Computed values

Crystal	System	Functional	Remark	Result
gallium in place of an tantalum atom in amorphous Ta4N5	site-averaged	PBEsol on r²SCAN geometries	not checked against measurements; a learned potential made the glass; only 2 sites gave a value; sites were chosen for an easy hop of the host's atom	binding energy to a neighbouring Ta vacancy (positive if they attract) -0.03 eV; barrier to hop into a neighbouring Ta vacancy 0.28 eV
Nb on Ta's site in amorphous Ta36Si14N50	mean over sites	r2SCAN	not checked against measurements; a learned potential made the glass; only 1 site gave a value; sites were chosen for an easy hop of the host's atom	binding energy to a neighbouring Ta vacancy (positive if they attract) -0.14 eV; barrier to hop into a neighbouring Ta vacancy 0.71 eV; activation energy of the vacancy hop relative to Ta's own (barrier difference less binding) -0.16 eV
aluminum in place of an tantalum atom in amorphous Ta36Si14N50	site-averaged	RPBE on r²SCAN geometries	not checked against measurements; a learned potential made the glass; some hops don't start from their lowest state; only 1 site gave a value; sites were chosen for an easy hop of the host's atom	binding energy to a neighbouring Ta vacancy (positive if they attract) -0.34 eV; barrier to hop into a neighbouring Ta vacancy 0.20 eV; activation energy of the vacancy hop relative to Ta's own (barrier difference less binding) -0.47 eV